DFT results

| formula | space group | case | method | result |
|---|---|---|---|---|
| GaHf2Zn2(100) surface | #127 | 12.8 Å film | r²SCAN | surface energy γ 1.8 J/m² |
| Au14InPd | #38 | - | r²SCAN | lattice parameter a 9.610 Å; cell parameter along the b axis 5.773 Å; unit-cell parameter c 10.12 Å |